r2SCAN+rVV10 run on supported Au_3 cluster on NH2- and NH-covered β-Si3N4(10-10) (4.5 and 4.5 per nm², respectively), most stable isomer lying flat on the surface (remark: may include a change of the surface itself) finished: shortest Au-Au distance within the cluster = 2.60 Å, shortest distance to a surface N atom = 2.21 Å, net Bader charge on the cluster = -0.33 e, net Hirshfeld spin moment on the cluster = 0.8 μB, adhesion energy against the free cluster frozen in this shape (positive if bound) = 3.59 eV